According to CCSD(T)//ωB97X-D3(BJ), the F⁻ + CF<sub>2</sub>Cl⁺ ion-pair channel of gas-phase CF<sub>3</sub>Cl under electron impact (remark: not checked against measurements) has a thermodynamic threshold (T = 0 K) of 10.41 eV. At the r²SCAN-D4//ωB97X-D3(BJ) level, the dissociation of an isolated LuH<sub>3</sub> molecule into LuH<sub>2</sub> and H⁻ upon capture of a free electron (remark: not checked against measurements) shows a thermodynamic threshold (T = 0 K) of 2.28 eV. According to PBE0-D3(BJ)//ωB97X-D3(BJ), the gas-phase dissociative ionization e⁻ + P(NMe2)2 → P(NMe2) + NMe2⁺ + 2 e⁻ (remark: not checked against measurements; a ground state's spin is unsure; the ion is taken intact, though it has a lower isomer) has a thermodynamic threshold (T = 0 K) of 11.42 eV. At the B2GP-PLYP-D3(BJ)//ωB97X-D3(BJ) level, the gas-phase dissociative ionization e⁻ + AlMe(Me-amd) → AlMe⁺ + Me-amd + 2 e⁻ (Me-amd: N,N'-dimethylacetamidinato) (remark: not checked against measurements) shows a thermodynamic threshold (T = 0 K) of 11.18 eV. According to CCSD(T)//ωB97X-D3(BJ), the gas-phase ion-pair process e⁻ + Mo(OH)<sub>3</sub> → Mo(OH)<sub>2</sub>⁺ + OH⁻ + e⁻ (remark: not checked against measurements) has a thermodynamic threshold (T = 0 K) of 9.69 eV. According to CCSD(T)//ωB97X-D3(BJ), the ionizing electron–MgH(NH<sub>2</sub>) collision producing MgH + NH<sub>2</sub>⁺ + 2e in the gas phase (remark: not checked against measurements) has a thermodynamic threshold (T = 0 K) of 14.79 eV. At the PBE0-D3(BJ)//ωB97X-D3(BJ) level, Co⁺ production in the gas phase through e⁻ + CoS → Co⁺ + S + 2e⁻ (remark: not checked against measurements) shows a thermodynamic threshold (T = 0 K) of 11.21 eV. At the r²SCAN-D4//ωB97X-D3(BJ) level, the gas-phase dissociative ionization e⁻ + c-C3F6O → C3F5O⁺ (SMILES FC(F)(F)[C]1OC1(F)F) (rearranged) + F + 2 e⁻ (parent molecule: hexafluoropropylene oxide) shows a thermodynamic threshold (T = 0 K) of 13.43 eV. According to B2GP-PLYP-D3(BJ)//ωB97X-D3(BJ), the appearance of S⁺ from gaseous NbS<sub>2</sub> under electron impact (co-products: NbS + 2 e⁻) (remark: not checked against measurements) has a thermodynamic threshold (T = 0 K) of 15.46 eV. According to CCSD(T)//ωB97X-D3(BJ), the reaction MgBr(OH)(g) + e⁻ → MgBr⁻(g) + OH(g) (remark: not checked against measurements) has a thermodynamic threshold (T = 0 K) of 3.03 eV. At the r²SCAN-D4//ωB97X-D3(BJ) level, the gas-phase dissociative ionization e⁻ + IrCp(CO)(PH3) → IrCp(PH3)⁺ + CO + 2 e⁻ (remark: not checked against measurements) shows a thermodynamic threshold (T = 0 K) of 9.54 eV. According to PBE0-D3(BJ)//ωB97X-D3(BJ), the gas-phase dissociative ionization e⁻ + GaMe2(dmae) → GaMe2⁺ + dmae + 2 e⁻ (dmae: 2-dimethylaminoethoxo) (remark: not checked against measurements) has a thermodynamic threshold (T = 0 K) of 10.35 eV. According to B2GP-PLYP-D3(BJ)//ωB97X-D3(BJ), the gas-phase dissociative ionization e⁻ + GeMe3(SiCl3) → GeMe3 + SiCl3⁺ + 2 e⁻ (remark: not checked against measurements) has a thermodynamic threshold (T = 0 K) of 11.23 eV. According to ωB97M-V//ωB97X-D3(BJ), the appearance of Cl⁺ from gaseous WCl<sub>2</sub>(OH) under electron impact (co-products: WCl(OH) + 2 e⁻) (remark: not checked against measurements; a ground state's spin is unsure) has a thermodynamic threshold (T = 0 K) of 17.10 eV. At the ωB97M-V//ωB97X-D3(BJ) level, dissociative electron capture by gaseous GaHCl<sub>2</sub> to give GaHCl⁻ and atomic chlorine (remark: not checked against measurements) shows a thermodynamic threshold (T = 0 K) of 2.33 eV. According to B2GP-PLYP-D3(BJ)//ωB97X-D3(BJ), the gas-phase dissociative electron attachment e⁻ + Nb(O)Me2 → Nb(O)Me + CH3⁻ (remark: not checked against measurements) has a thermodynamic threshold (T = 0 K) of 3.02 eV.